First-principles data

| formula | space group | case | functional | remark | result | experimental value |
|---|---|---|---|---|---|---|
| CuPbAsS₃ | Pmn2₁ | P_S center (site 3 of 4), 1/12 substitution | DFT-HSE06 | - | theoretical widest gap in the density of states around EF 1.395 eV; theoretical gap between the highest occupied and lowest unoccupied levels 0.000 eV | undoped CuPbAsS3 (Pmn21): band gap = 1.33 eV (295 K) |
| Mg₂RhAu | P4/mmm | (110) surface plane, 11.4 Å thick film | HISS+SOC | - | work function φ 4.4 eV | - |
| Fe₃PtPd₂Ni₂ | Cm | Pd_Fe× center (next to 2 Fe, 4 Ni, 4 Pd and 2 Pt), 32-atom simulation cell | DFT-PBEsol | - | density of states within about 0.4 eV of the Fermi energy 0.921 states/eV per atom; spin polarization ratio near the Fermi energy -46.67 %; net μ_spin per cell 40.63 μ_B; maximum spin magnetic moment on a single atom 3.097 μ_B | - |
| In2GaAl5N8 | Cm | neutral N vacancy (site 8 of 8), 32-atom cell | DFT (LDA) | doubtful | net μ_spin per cell 0.464 μ_B; maximum spin magnetic moment on a single atom 0.139 μ_B | - |
| scandium orthoaluminate perovskite | Pnma | La_Sc center, 1/8 substitution | DFT (LDA) | doubtful: it includes the strain energy of another functional's geometry | substitution energy 1.3 eV | - |
| Po₂Bi₂S | R-3m | ultrathin sheet, 1 layer thick | PET-MAD-S 1.6+D3(BJ) (machine-learned potential) | - | E_f -0.2 eV/atom | - |
| FePdNi₆ | P-6m2 | V_Ni× center (site 2 of 2), 24-atom cell, chemical potentials of the pure elements | DFT-r2SCAN | doubtful: it includes the strain energy of another functional's geometry | formation energy E_f 1.2 eV | - |
| Hf₂CSe | P6₃/mmc | (11-20) surface plane, 8.5 Å thick film | rev-vdW-DF2 | - | work function φ 3.9 eV | - |
| Cs₂KIrH₆ | Fm-3m | (110) surface plane, 12.4 Å thick film | MGGAC | - | electron affinity 0.7 eV | - |
| Mg₂Sc₃Pd₄ | P-3m1 | (10-10) surface plane, 7.9 Å thick film | BEEF-vdW | - | work function φ 3.7 eV | - |
| MnFePtNi₃ | P4mm | (110) surface plane, 7.4 Å thick film | DFT-HSE06 | - | density of states within about 0.2 eV of the Fermi energy 0.236 states/eV per atom; spin polarization ratio near the Fermi energy -2.56 %; maximum spin magnetic moment on a single atom 4.273 μ_B | - |
| lanthanum lutetium oxide | P3m1 | (11-20) surface plane, 5.6 Å thick film | DFT-r2SCAN | - | valence band maximum below the vacuum level 4.1 eV | - |